K2NiF4-type Ba$_2$RuO$_4$ in I4/mmm by DFT-r2SCAN -> computed band-gap energy 0.00 eV
defect chalcopyrite zinc indium selenide by DFT-HSE06 -> computed band-gap energy 1.96 eV; vs expt.: band gap 1.82 eV (defect chalcopyrite, photoelectric)